Computed values

Task: estimate the r2SCAN meta-GGA result for ZrIr2Cu (P4/mmm).
Answer: lattice constant a 3.992 Å and lattice constant c 3.772 Å

Q: What does r²SCAN+D3(BJ) give for Sb$_{\mathrm{Te}}$ in Hf$_{3}$S$_{3}$Se$_{2}$Te (No. 156) (sublattice concentration 1/4)?
A: The lattice constant a is 3.704 Å, the lattice constant c is 18.56 Å, the mean distance from the doped site to its 3 nearest neighbours is 2.946 Å and the change in volume per atom is -0.434 %.